Simulation summary

With MACE-MPA-0 (machine-learned potential), we obtain for Hf3NbAl2C2 in P3m1 a bulk modulus of 148 GPa.